{"compound": "Bi4SiSe7", "space_group": "P-3m1", "method": "vdW-DF-cx", "formation energy per atom [eV/atom]": -0.30}
{"compound": "Li2BaGeS4", "space_group": "I-42m", "method": "r2SCAN meta-GGA", "formation energy per atom [eV/atom]": -1.46}
{"compound": "benitoite-type BaSnSi3O9", "method": "r2SCAN meta-GGA", "formation energy per atom [eV/atom]": -2.89}
{"compound": "TiMo2AlC2 MAX phase", "method": "DFT (PBEsol)", "formation energy per atom [eV/atom]": -0.53}